Computed values

According to r²SCAN, RhSnZr [Pnma] has a calculated VBM–CBM gap of 0.0 eV. According to GGA-PBE, LaPS [Imm2] has a calculated VBM–CBM gap of 0.3 eV.